Computed values

Compound & Space group & Case & Functional & Remark & Result \\
\hline
low-density non-crystalline InGaZnO$_{4}$ (mass density 5.24 g/cm³) & - & In atom (bonded to 5 O; 3.33 Å from the defect) at interstitial H (charge -1; as a hydroxyl; nearest metals Ga at 2.4 Å, Zn at 2.8 Å, In at 2.9 Å, Ga at 3.0 Å and Ga at 3.2 Å) & LAK on r2SCAN geometries & such values missed their lab check, which had only other elements; a learned potential made the glass; it may ionize in a larger cell; metals trap two of the electrons, and in HSE06 such forms are almost never as stable as charge +1; includes a lasting rearrangement of the glass & ¹¹⁵In quadrupole coupling C_Q (eQV_zz/h) 206 MHz \\
amorphous Ga$_{2}$O$_{3}$ & - & Ga atom (bonded to 4 O; to 5 O without the defect; 3.86 Å from the defect) at interstitial H (charge -1; as H on metal; nearest metals Ga at 1.6 Å, Ga at 2.5 Å, Ga at 2.6 Å, Ga at 2.8 Å and Ga at 3.7 Å) & r²SCAN & not checked against measurements; a learned potential made the glass; usually not the lowest form at this charge; includes a lasting rearrangement of the glass; without the cell's charged background, about 0.2 eV higher per unit of positive charge; with the core hole its sign may differ & Ga 1s BE shift (initial state only) vs. mean Ga BE of the defect-free film 0.30 eV; change in the atom's initial-state Ga 1s binding energy on introducing the defect 0.10 eV \\
diamond cubic Si & Fd-3m & Pt on Si's site next to interstitial F, charge -1, C1 but nearly Cs symmetry, local vibrational mode: the only one found about its light atoms, mainly a stretch of Si-F & r²SCAN & further local modes may be missing & harmonic frequency shift on substituting ³⁰Si for ²⁸Si at a neighboring site 1.64 Å from the defect F atom -10.3 cm^-1 \\
vapor-phase elimination of atomic F from AlF(OH)$_{2}$ to give Al(OH)$_{2}$ & - & - & PBE0-D3(BJ)//ωB97X-D3(BJ) & not checked against measurements & bond dissociation energy D_0 6.47 eV \\
the reaction NH* → H* + N* on Mo(110) precovered with 12.5 NH per nm² & - & 1.12 nm² cell & rev-vdW-DF2 & this method missed its lab check on clean surfaces' barriers; the layer rearranges into a higher form than its reference, and a lower one may exist & activation energy (E$_{a}$) relative to the adsorbed reactant state 1.37 eV \\
low quartz (silica) & - & complex of a native O interstitial and a Sn substitutional on Si, charge +1, spin 1/2, about C1 symmetry, nucleus: O with 1 O at 1.32 Å and 1 Si at 1.74 Å, 1.32 Å from the atom with the most spin & HSE & - & site-projected net spin of p character (PAW sphere) 0.327 electrons \\
Ru & P63/mmc & in biaxial tension in (10-10), equal strains in the plane, free along its normal & r²SCAN & past the first instability in r2SCAN & in-plane normal stress component parallel to [$\bar{1}$2$\bar{1}$0] at the stress maximum (positive if tensile) 38.5 GPa; in-plane normal stress σ ⊥ [$\bar{1}$2$\bar{1}$0] at σ$_{max}$ (+ for tension) 50.9 GPa; shortest Ru–Ru bond length at peak stress among bonds present in the unstrained crystal 2.65 Å; longest Ru–Ru bond length at peak stress (bonds as defined in the unstrained crystal) 3.06 Å \\
gas-phase dissociative ionization e⁻ + Rh(EtCp)(CO) → Rh(EtCp)⁺ + CO + 2 e⁻ & - & - & PBE0-D3(BJ)//ωB97X-D3(BJ) & not checked against measurements; a ground state's spin is unsure & thermochemical threshold E$_{th}$(0 K) 8.36 eV \\